Simulation summary

* Al<sub>5</sub>PSb<sub>4</sub> (#82): SevenNet-0 (machine-learned potential) heat of formation -0.24 eV per atom
* Sr2IrCuO6 (I4/m): DFT-HSE06 (remark: not the ground state; doubtful: it includes the strain energy of another functional's geometry) heat of formation -1.60 eV per atom
* Zn<sub>3</sub>STe<sub>2</sub> (#44): SevenNet-0+D3(BJ) (machine-learned potential) heat of formation -0.51 eV per atom
* La<sub>5</sub>Au (#123): DFT-PBEsol heat of formation -0.24 eV per atom